Simulation summary

GeSi3 in P-4m2, #115, As_i defect, ordered structure, atoms exchanged with the bulk elements / r2SCAN with HSE06 band edges (remark: a lower state may be missing; not checked against measurements) / formation energy (E_F = E_g/2) 3.83 eV / most stable charge state with the Fermi level at midgap 0.00 e
2H-tungsten diselenide, Re_W defect, each chemical potential set to the energy per atom of the pure element / r2SCAN+rVV10 with HSE06 band edges (remark: not checked against measurements) / formation energy (E_F = E_g/2) 1.22 eV / most stable charge state with the Fermi level at midgap 1 e
B-tantalum pentoxide, C_Ta defect, each chemical potential set to the energy per atom of the pure element / rev-vdW-DF2 with HSE06 band edges (remark: not checked against measurements) / formation energy (E_F = E_g/2) 7.67 eV / most stable charge state with the Fermi level at midgap -1 e
β-Si3N4 in P63/m, Sb on Si's site, with the pure elements as reservoirs / r2SCAN with HSE06 band edges (remark: not converged with the cell's size; not checked against measurements) / formation energy (E_F = E_g/2) 6.79 eV / most stable charge state with the Fermi level at midgap -1 e
rhombohedral lithium niobate in R3c, #161, As_i defect, each chemical potential set to the energy per atom of the pure element / HSE (remark: a lower state may be missing; an unsure finite-size correction; the guest may have taken a host atom's site; not checked against measurements) / formation energy (E_F = E_g/2) -0.34 eV / most stable charge state with the Fermi level at midgap 5 e / defect formation energy at the valence band maximum (q = +5) -13.42 eV
greenockite (cadmium sulfide), Sb_Cd defect, each chemical potential set to the energy per atom of the pure element / rev-vdW-DF2 with HSE06 band edges (remark: not checked against measurements) / formation energy (E_F = E_g/2) 1.55 eV / most stable charge state with the Fermi level at midgap 1 e
In3AlAs4 in P-43m, Sn on Al's site, an ordered alloy, with the pure elements as reservoirs / rev-vdW-DF2 with HSE06 band edges (remark: not checked against measurements) / formation energy (E_F = E_g/2) 0.92 eV / most stable charge state with the Fermi level at midgap 1 e
ZrO2 in Pca21, Au on Zr's site, with the pure elements as reservoirs / rev-vdW-DF2 with HSE06 band edges (remark: not checked against measurements) / formation energy (E_F = E_g/2) 10.73 eV / most stable charge state with the Fermi level at midgap -1 e
cubic strontium titanate, Mg_Sr defect, each chemical potential set to the energy per atom of the pure element / HSE (remark: not checked against measurements) / formation energy (E_F = E_g/2) 2.32 eV / most stable charge state with the Fermi level at midgap 0.00 e / defect formation energy at the valence band maximum (q = +2) 0.71 eV / defect formation energy at the valence band maximum (q = 0) 2.32 eV
4H-silicon carbide, Sn_Si defect, Wyckoff position 2b, coordinated by 4 C at an average distance of 1.89 Å, chemical potentials referenced to the elemental phases (Δμ_i = 0) / rev-vdW-DF2 with HSE06 band edges (remark: not checked against measurements) / formation energy (E_F = E_g/2) 3.03 eV / most stable charge state with the Fermi level at midgap 0.00 e
rock-salt magnesium oxide, Pd_Mg defect, each chemical potential set to the energy per atom of the pure element / rev-vdW-DF2 with HSE06 band edges (remark: not checked against measurements) / formation energy (E_F = E_g/2) 6.32 eV / most stable charge state with the Fermi level at midgap 0.00 e
zircon-type ZrSiO4, Er_Zr defect, each chemical potential set to the energy per atom of the pure element / rev-vdW-DF2 with HSE06 band edges (remark: the guest's 4f shell is frozen; not checked against measurements) / formation energy (E_F = E_g/2) 0.52 eV / most stable charge state with the Fermi level at midgap -1 e